Calculated properties

A Ga atom (neighbours O at 1.81, 1.82, 1.84 and 1.90 Å; nearest metal Ga at 3.08 Å) in reduced-density amorphous InGaZnO₄ (ρ = 4.75 g cm⁻³) (defect-free quenched configuration #8) was studied in r2SCAN ΔSCF (remark: not checked against measurements; a learned potential made the glass), where its core-level Ga 2p binding-energy shift (relative to its element's mean in the defect-free film) equals -0.43 eV.